r2SCAN+rVV10 gives orthorhombic Ba3Al2As4 in Pnma, No. 62 an elastic modulus c44 of 23.6 GPa, an elastic modulus c55 of 29.8 GPa and an elastic modulus c66 of 21.9 GPa. r²SCAN gives tetragonal HfTi3As2 in I4mm, No. 107 an elastic modulus c11 of 212 GPa, an elastic modulus c12 of 122 GPa, an elastic modulus c13 of 95.7 GPa, an elastic modulus c33 of 280 GPa, an elastic modulus c44 of 60.6 GPa and an elastic modulus c66 of 126 GPa.